[transition-state theory on optB88-vdW//r²SCAN+rVV10] a-SiO2 slab with 4.1 surface OH per nm², reaction O-H* + Si(NCO)4 → O-Si(NCO)3* + HNCO, 1.45 nm² cell, gas at 10 Pa (remark: r2SCAN+rVV10 missed its lab check on sticking probabilities; one patch of a glass that a learned potential made; the adsorbed and transition states count from slightly different forms of the surface; the slab has a lower form): E_a(from adsorbed state, 250 °C) in the Arrhenius rate law = 1.34 eV, base-10 logarithm of the unimolecular rate constant from the adsorbed state in s⁻¹ at 250 °C = -0.8
[transition-state theory on r²SCAN+rVV10] amorphous Si3N4 with 4.3 NH2 and 4.3 NH per nm², reaction N-H* + Ru(cymene)(chd) → N-Ru(cymene)(chd·H)* (Ru(cymene)(chd) = (1,3-cyclohexadiene)(p-cymene)ruthenium) at a full inhibitor layer of acetic acid (bound by AcOH + NH2* → C2H3O2* + NH3; 4.3 per nm²), 1.16 nm² cell, gas at 10 Pa (remark: not checked against measurements; a spectator ligand has slipped on or left its metal; its edge-sharing tetrahedra may be unusually reactive; one patch of a glass that a learned potential made; the slab has a lower form; with estimated vibrations): E_a(from adsorbed state, 250 °C) in the Arrhenius rate law = 2.86 eV, log10(ν / s⁻¹) of the reaction out of the adsorbed state at 250 °C = 14.2, base-10 logarithm of the unimolecular rate constant from the adsorbed state in s⁻¹ at 250 °C = -13.3, log k_b (base 10, backward reaction, s⁻¹) at 250 °C = 5.2, log10 of the forward turnover frequency in s⁻¹ at 250 °C, neglecting the reverse reaction = -20.0
[transition-state theory on ωB97M-V//r²SCAN+rVV10] a-HfO2 slab with 6.7 surface OH per nm², reaction O-H* + Ru(EtCp)2 → O-Ru(EtCp)* + EtCpH (Ru(EtCp)2 = bis(ethylcyclopentadienyl)ruthenium) at a full inhibitor layer of 3-hexyne (bound by hexyne + H* → C6H11*; 2.5 per nm²), 1.19 nm² cell, gas at 10 Pa (remark: not checked against measurements; from a constrained structure, not a true saddle; one patch of a glass that a learned potential made; with estimated vibrations): E_a(from adsorbed state, 250 °C) in the Arrhenius rate law = 2.80 eV, base-10 logarithm of the unimolecular rate constant from the adsorbed state in s⁻¹ at 250 °C = -14.5, log10 of the fraction of impinging molecules that react at 250 °C = -25.2
[transition-state theory on HSE06-D3(BJ)//r²SCAN+rVV10] a-Al2O3 slab with 7.2 surface OH per nm², reaction O-H* + Mo(NMe2)4 → O-Mo(NMe2)3* + HNMe2 (Mo(NMe2)4 = tetrakis(dimethylamido)molybdenum) at a full inhibitor layer of bis(dimethylamino)dimethylsilane (bound by SiMe2(NMe2)2 + H* → SiC4H12N* + C2H7N; 1.8 per nm²), 1.11 nm² cell, gas at 10 Pa (remark: not checked against measurements; from a constrained structure, not a true saddle; one patch of a glass that a learned potential made; the slab has a lower form; with estimated vibrations): E_a(from adsorbed state, 250 °C) in the Arrhenius rate law = 0.95 eV, base-10 logarithm of the unimolecular rate constant from the adsorbed state in s⁻¹ at 250 °C = 0.2, log10 of the fraction of impinging molecules that react at 250 °C = -13.0
[transition-state theory on r²SCAN+rVV10] pristine W(110), reaction Hf(NEtMe)4 → C12H31HfN4* + H* (by C-H scission; Hf(NEtMe)4 = tetrakis(ethylmethylamido)hafnium) at a full inhibitor layer of butanal (bound by butanal → C4H7O* + ½ H2; 4.0 per nm²), less one molecule per cell,, 1.48 nm² cell, gas at 10 Pa (remark: not checked against measurements; with estimated vibrations): E_a(from adsorbed state, 250 °C) in the Arrhenius rate law = 0.63 eV, log10(ν / s⁻¹) of the reaction out of the adsorbed state at 250 °C = 9.4, base-10 logarithm of the unimolecular rate constant from the adsorbed state in s⁻¹ at 250 °C = 3.3, log10 of the fraction of impinging molecules that react at 250 °C = -7.5
[transition-state theory on rev-vdW-DF2//r²SCAN+rVV10] bare Ru(0001), reaction RuCpEt(CO)2 → C9H9O2Ru* + H* (by C-H scission; RuCpEt(CO)2 = dicarbonyl(cyclopentadienyl)(ethyl)ruthenium) at a full inhibitor layer of bis(dimethylamino)dimethylsilane (bound by SiMe2(NMe2)2 → SiC6H17N2* + ½ H2; 1.9 per nm²), 1.57 nm² cell, gas at 10 Pa (remark: not checked against measurements; an unconfirmed saddle; the inhibitors move aside, over an unknown barrier; with estimated vibrations): E_a(from adsorbed state, 250 °C) in the Arrhenius rate law = 0.97 eV, base-10 logarithm of the unimolecular rate constant from the adsorbed state in s⁻¹ at 250 °C = 1.6, log k_b (base 10, backward reaction, s⁻¹) at 250 °C = 5.4, log10 of the fraction of impinging molecules that react at 250 °C = -12.3